First-principles data

Compound, Method, Remark, Energy of reaction with all species adsorbed separately [eV]
H2O* + O* → 2 OH* on the Ir(100) surface, r²SCAN+rVV10//rev-vdW-DF2, not checked against measurements, -0.59